Formula & Case & Theory & Remark & Segregation energy from a substitutional site in bulk Mo (negative if bound) (most stable site) [eV] \\
\hline
Ge at the Σ9 (221)[1-10] symmetric tilt grain boundary in bcc Mo & one solute atom per 0.89 nm² & RPBE & the same calculation in r2SCAN missed its lab check & -1.10 \\
iridium segregated at the Mo(001)∥TiN(001) coincidence interface & one solute atom per 0.79 nm², matched at 8:9 surface cells, rotated by 45°, TiN strained by -0.7% and -0.7% & RPBE & not checked against measurements; an idealized interface, with no sites tried inside the TiN & -2.33 \\
Ag at the coincidence interface of Mo(110) with Si-terminated 3C-SiC(111) & one solute atom per 0.84 nm², matched at 6:5 surface cells, rotated by 19.5°, SiC strained by 2.3% and 0.2% & RPBE & not checked against measurements; an idealized interface, with no sites tried inside the SiC & -0.81 \\
P solute at the CSL-matched Mo(110)‖Ti(0001) interface & one solute atom per 1.05 nm², matched at 15:14 surface cells, rotated by 0.4°, Ti strained by 1.4% and -0.6% & r2SCAN meta-GGA & not checked against measurements; an idealized interface, with no sites tried inside the Ti; the partner has distorted & -2.78 \\